Computed values

| crystal | space group | system | theory | density of states within about 0.2 eV of the Fermi level [states/eV per atom] |
|---|---|---|---|---|
| Pt1 Ti2 | No. 139 | (100) surface plane, 7.8 Å film | PBEsol | 1.193 |